Calculated properties

| crystal | space group | functional | absorption of a small sphere in water (400 to 700 nm) [μm²/μm³] | absorption of a small sphere in water (700 to 1350 nm) [μm²/μm³] |
|---|---|---|---|---|
| WMo | Fd-3m, no. 227 | r2SCAN meta-GGA | 9.5 | 4.9 |
| CaMg<sub>3</sub>Pt | P2<sub>1</sub>/m, no. 11 | r2SCAN meta-GGA | 27 | 3.1 |
| VMnFeSi | F-43m, no. 216 | r2SCAN meta-GGA | 4.8 | 0.70 |
| SrCaGa2Si2 | P63/mmc | r2SCAN meta-GGA | 11 | 12 |
| NiZn<sub>2</sub>Al | P6<sub>3</sub>/mmc, no. 194 | r2SCAN meta-GGA | 12 | 7.6 |
| Cu<sub>5</sub>Au<sub>2</sub>Ga<sub>2</sub> | P-1, no. 2 | r2SCAN meta-GGA | 17 | 3.2 |
| AuZn | P2<sub>1</sub>3, no. 198 | r2SCAN meta-GGA | 12 | 2.9 |
| Y2AgGa3 | P63/mmc | r2SCAN meta-GGA | 16 | 4.3 |
| C15 NpOs<sub>2</sub> | - | r2SCAN meta-GGA | 10 | 2.5 |
| La<sub>2</sub>CuIn<sub>8</sub> | P4/mmm, no. 123 | r2SCAN meta-GGA | 15 | 3.4 |
| PtCu4Ga | P-3m1 | r2SCAN meta-GGA | 27 | 3.2 |
| La2PdPt3As4 | P-4m2 | r2SCAN meta-GGA | 16 | 7.6 |
| Ba<sub>2</sub>Au<sub>5</sub>In<sub>3</sub> | P-4m2, no. 115 | r2SCAN meta-GGA | 25 | 5.0 |
| SrCu2Zn | R-3m | r2SCAN meta-GGA | 35 | 4.6 |
| Pd5Ga2Ge | Pbam | r2SCAN meta-GGA | 21 | 6.1 |
| Sr2Au3Ga4Sn | P-4m2 | r2SCAN meta-GGA | 19 | 5.4 |
| AgAuIn | P4/nmm, no. 129 | r2SCAN meta-GGA | 16 | 2.1 |
| BaScZn<sub>4</sub> | P6/mmm, no. 191 | r2SCAN meta-GGA | 21 | 5.7 |
| LaZn<sub>2</sub>AsN | Cmcm, no. 63 | r2SCAN meta-GGA | 17 | 5.9 |
| Rh<sub>3</sub>Ir<sub>2</sub>Zn | P4/mmm, no. 123 | r2SCAN meta-GGA | 8.2 | 2.2 |
| MgNi5B2 | Immm | r2SCAN meta-GGA | 18 | 4.2 |
| La3PSe2 | C2/c | r²SCAN+rVV10 | 11 | 29 |
| CaPd<sub>4</sub>GaSn<sub>2</sub> | R-3m, no. 166 | r2SCAN meta-GGA | 29 | 5.0 |
| Y<sub>5</sub>SbTe<sub>4</sub> | I4/mmm, no. 139 | r²SCAN+rVV10 | 16 | 17 |
| AuMo<sub>6</sub>Se<sub>6</sub> | C2/m, no. 12 | r²SCAN+rVV10 | 6.1 | 1.7 |
| Y<sub>3</sub>Ag<sub>4</sub>In<sub>2</sub> | C2/m, no. 12 | r2SCAN meta-GGA | 28 | 6.1 |
| Hf<sub>3</sub>Rh<sub>5</sub> | Cmmm, no. 65 | r2SCAN meta-GGA | 12 | 4.5 |
| Ti<sub>4</sub>N<sub>3</sub> | Cmmm, no. 65 | r2SCAN meta-GGA | 19 | 4.5 |
| Ti<sub>3</sub>Ir<sub>2</sub>Au<sub>3</sub> | P-62m, no. 189 | r2SCAN meta-GGA | 11 | 4.3 |
| CaPd<sub>3</sub>P<sub>2</sub> | C2/m, no. 12 | r2SCAN meta-GGA | 26 | 5.9 |
| Na<sub>2</sub>SrSn<sub>4</sub> | C2/c, no. 15 | r2SCAN meta-GGA | 12 | 3.5 |
| La<sub>2</sub>NiCu<sub>3</sub>Ge<sub>4</sub> | P-4m2, no. 115 | r2SCAN meta-GGA | 18 | 7.1 |